hybrid DFT (HSE06) predicts that ordered SrAl1.5Ga0.5S2Se2 [Pm, monoclinic] (remark: doubtful: it includes the strain energy of another functional's geometry) has an energy of mixing from SrGa2S2Se2 and SrAl2S2Se2 in the Cccm structure of 0.523 meV/atom.